Computed values

LaCuNCl [R3m, #160], (11-20)-oriented surface, slab thickness = 8.0 Å / PBE / electron affinity 1.8 eV